Simulation summary

Formula, Space group, Case, Functional, Average isomer shift relative to CaSnO3 or SnO2 [mm/s]
skutterudite Sn3Ir2S3, -, 119Sn Mössbauer spectrum, r2SCAN, 2.07
CaPt2Sn4, No. 62, 119Sn Mössbauer spectrum, r2SCAN, 2.11
YPt2Sn2, No. 129, 119Sn Mössbauer spectrum, r2SCAN, 1.48
Li4Fe3Sn2V3O16, P1, 119Sn Mössbauer spectrum, r2SCAN, 0.23
LiSn2F5, No. 9, 119Sn Mössbauer spectrum, r2SCAN, 3.66
La2MnPt4Sn3, No. 115, 119Sn Mössbauer spectrum, r2SCAN, 1.54
Zr18Co5Sn4, No. 6, 119Sn Mössbauer spectrum, r2SCAN, 1.77
Sr2ScAg3Sn4, P-4m2, 119Sn Mössbauer spectrum, r2SCAN, 2.01
BaGaSn3, No. 107, 119Sn Mössbauer spectrum, r2SCAN, 2.32
Remeika phase Sm3Rh4Sn13, -, 119Sn Mössbauer spectrum, r2SCAN, 2.13
Bi2Sn3Te6, R-3m, 119Sn Mössbauer spectrum, r2SCAN+rVV10, 3.51
AuSn5As4, No. 139, 119Sn Mössbauer spectrum, r2SCAN, 2.52
InGa5Sn4, No. 123, 119Sn Mössbauer spectrum, r2SCAN, 2.74
Sr2RhAu3Sn4, No. 115, 119Sn Mössbauer spectrum, r2SCAN, 1.94
Y3Sn4, No. 63, 119Sn Mössbauer spectrum, r2SCAN, 2.04
Sr3Zn4Sn4, No. 71, 119Sn Mössbauer spectrum, r2SCAN, 2.04
Y2RhSn2, No. 12, 119Sn Mössbauer spectrum, r2SCAN, 1.76
Sn5Te7, No. 12, 119Sn Mössbauer spectrum, r2SCAN+rVV10, 2.75
Li4Cr2Sn3V3O16, No. 1, 119Sn Mössbauer spectrum, r2SCAN, 0.31
Ba2MgSn7, P-4m2, 119Sn Mössbauer spectrum, r2SCAN, 2.45
MoNi12Sn3, No. 123, 119Sn Mössbauer spectrum, r2SCAN, 1.36
CaPtSn3, No. 107, 119Sn Mössbauer spectrum, r2SCAN, 2.11
LaRhSn3, No. 10, 119Sn Mössbauer spectrum, r2SCAN, 1.91
Co5Ga3Sn2, No. 63, 119Sn Mössbauer spectrum, r2SCAN, 1.55
Rh4Sn3As, No. 6, 119Sn Mössbauer spectrum, r2SCAN, 1.73
Sr2Rh4AgSn3, No. 115, 119Sn Mössbauer spectrum, r2SCAN, 1.75
CaSn3(P2O7)2, P21/c, 119Sn Mössbauer spectrum, r2SCAN, 3.47
ScCo4Sn6, No. 121, 119Sn Mössbauer spectrum, r2SCAN, 1.86
BaCaSn3, Cmce, 119Sn Mössbauer spectrum, r2SCAN, 2.18
Sn2SiS4, No. 14, 119Sn Mössbauer spectrum, r2SCAN+rVV10, 3.63
PdAu3In3Sn3, No. 156, 119Sn Mössbauer spectrum, r2SCAN, 2.28
La4Pd2Sn5, No. 12, 119Sn Mössbauer spectrum, r2SCAN, 1.94